According to r²SCAN, FeCoSi (P-62m) has a colour CIELAB (L*) of 78, a colour CIELAB (a*) of 1, a colour CIELAB (b*) of 5 and a colour CIELAB (C*) of 6.
At the r2SCAN+rVV10 shifted to the HSE06 gap level, Cs2OsCl4F2 (I4/mmm, tetragonal) shows a refractive index at 589 nm (across c) of 1.80 and a refractive index at 589 nm (along c) of 1.70.
At the r2SCAN+rVV10 level, La6SnSe3S2 (C2/m) shows a mean interband ε2 from 800 to 2500 nm of 11.
At the r2SCAN shifted to the HSE06 gap level, La3O3Se (R-3) shows a refractive index at long wavelengths of 2.70, an electronic permittivity of 7.30, a refractive index at 589 nm of 1.91, a birefringence at long wavelengths of 0.016, a birefringence at 589 nm of 0.170 and an onset of direct absorption at 1 per μm of 0.95 eV.
According to r2SCAN+rVV10, Ba2SeF2 (Fddd, orthorhombic) has a field gradient Vzz (Ba) of 8.78 ×10²¹ V/m², a field gradient's asymmetry (Ba) of 0.15, a quadrupole coupling size (Ba) of 50.1 MHz, a highest NQR line (Ba) of 25.1 MHz, a field gradient Vzz (Se) of -7.87 ×10²¹ V/m² and a field gradient's asymmetry (Se) of 0.28.
According to r2SCAN+U, AgCu3F7 (C2/m, monoclinic) has a nearest neighbours (Cu–F) of 1.91 Å and a nearest neighbours (Ag–F) of 2.41 Å.
According to r²SCAN, Y5Si2As2 (Cmce, orthorhombic) has an absorption of a small sphere in water (400 to 700 nm) of 14 μm²/μm³ and an absorption of a small sphere in water (700 to 1350 nm) of 6.7 μm²/μm³.
According to r2SCAN+rVV10, C12H14O7 (P21, monoclinic) has a volume of 8.6 Å³/atom.
At the r²SCAN level, CuZn7 (P-6m2, hexagonal) shows an electrons per atom (filled shells, Cu 3d) of 9.8, a band centre from the Fermi level (filled shells, Cu 3d) of -3.60 eV, an electrons per atom (filled shells, Zn 3d) of 10 and a band centre from the Fermi level (filled shells, Zn 3d) of -8.12 eV.
According to r2SCAN+rVV10, Sr2NpZrS6 (P21/c, monoclinic) has a sizes of spin moments (with spin-orbit coupling, Np) of 2.74 μB.
At the r2SCAN+rVV10 level, ThReBr (P-3m1, trigonal) shows a mean Bader charge (Th) of 1.85 e, a mean Bader charge (Re) of -1.14 e and a mean Bader charge (Br) of -0.71 e.
At the r²SCAN level, Y6Ir2Ge (Immm) shows a unscreened plasma energy of free electrons of 1.82 eV, a least unscreened plasma energy over polarisations of 1.66 eV, a lowest plasmon of 13.46 eV, a sunlight absorbed by an opaque piece of 46 %, a daylight through a 10 nm film of 25 % and a width of hyperbolic range of 0.00 eV.
At the r²SCAN level, BaGeO3 (P-1, triclinic) shows a mean electron effective mass of 0.46 m_e.
At the r2SCAN+U level, Cr(OH)3 (R-3, rhombohedral) shows a formation energy of -1.58 eV/atom. Measurements on Cr(OH)3 (phase not stated) find a formation enthalpy of -254.3 kcal/mol (298 K, precipitated).
According to r2SCAN+rVV10, spinel Dy2CdS4 has a field gradient Vzz (Cd) of 0.00 ×10²¹ V/m², a field gradient Vzz (S) of 5.78 ×10²¹ V/m², a field gradient's asymmetry (S) of 0.00, a quadrupole coupling size (S) of 9.70 MHz and a highest NQR line (S) of 4.85 MHz.
According to r²SCAN, Y2Pd3Pt3 (Pmmm, orthorhombic) has a states at the Fermi level per eV per atom of its element (Y 4d) of 0.31, a states at the Fermi level per eV per atom of its element (Pd 4d) of 0.41 and a states at the Fermi level per eV per atom of its element (Pt 5d) of 0.50.
At the r²SCAN level, α-Ce2S3 shows a net magnetic moment of 0.40 μB/atom.
At the r²SCAN level, La2CuAu (P21/m, monoclinic) shows a plasma frequency of 3.45 eV, a rms Fermi velocity of 4.43 ×10⁵ m/s, a resistivity times mean free path of 19.5 ×10⁻¹⁶ Ω m², a lowest plasma frequency of 3.32 eV, a highest plasma frequency of 3.59 eV and a resistivity times mean free path along best axis of 17.9 ×10⁻¹⁶ Ω m².
At the r²SCAN level, RbEuPO4 (Pnma, orthorhombic) shows a field gradient Vzz (Rb) of 2.80 ×10²¹ V/m², a field gradient's asymmetry (Rb) of 0.18, a quadrupole coupling size (Rb) of 9.05 MHz, a highest NQR line (Rb) of 4.55 MHz, a field gradient Vzz (Eu) of -12.0 ×10²¹ V/m² and a field gradient's asymmetry (Eu) of 0.57.
At the r2SCAN+rVV10 level, K5Cr2S6 (Cc, monoclinic) shows a net magnetic moment of 0.00 μB/atom.
According to r2SCAN+U, Co2Fe3W(PO4)6 (R3, rhombohedral) has a bulk over shear modulus of 2.58, a longitudinal sound speed of 7.44 km/s, a transverse sound speed of 3.76 km/s, a mean sound speed of 4.22 km/s, a Debye temperature of 545 K and a minimum lattice thermal conductivity of 1.6 W/(m K).
According to r2SCAN+rVV10, In3SnSe4 (I4/mmm, tetragonal) has an elastic constant (C11) of 97.8 GPa, an elastic constant (C12) of 39.7 GPa, an elastic constant (C13) of 41.4 GPa, an elastic constant (C33) of 89.9 GPa, an elastic constant (C44) of 13.6 GPa and an elastic constant (C66) of 14.7 GPa.
According to r²SCAN, LaYAuSi3 (Fmmm, orthorhombic) has a mean Bader basin volume (La) of 21.8 Å³, a mean Bader basin volume (Y) of 16.5 Å³, a mean Bader basin volume (Au) of 28.0 Å³ and a mean Bader basin volume (Si) of 20.3 Å³.
According to r²SCAN, Ta2V4Ga3C3 (C2/c, monoclinic) has a states at the Fermi level per eV per atom of its element (Ta 5d) of 0.55, a states at the Fermi level per eV per atom of its element (V 3d) of 1.17, a states at the Fermi level per eV per atom of its element (Ga 4s) of 0.008, a states at the Fermi level per eV per atom of its element (Ga 4p) of 0.14 and a states at the Fermi level per eV per atom of its element (C 2p) of 0.054.